Computed values

formula & symmetry & case & method & calculated E$_{g}$ [eV] & experimental value \\
\hline
AgCuAl & Imm2 & on the lattice of NiCuAl & r²SCAN & 0.00 & - \\
BaSrTi2O6 & Pm & - & r²SCAN & 2.57 & Ba0.5Sr0.5TiO3 (alloy, Pm-3m): optical gap = 3.2 eV (film, spin-coated at 8000 rpm on Si, annealed at 850 C, Tauc plot from reflectance) \\
SnGa$_{4}$Se$_{7}$ & Pc, monoclinic & under uniaxial strain of +0.5% in the [001] direction & HSE06@PBE & 2.46 & unstrained SnGa4Se7 (monoclinic, Pc): band gap = 2.55 eV (single crystal) \\
Au5CuSn6 & P-3m1 & - & GGA-PBEsol & 0.00 & - \\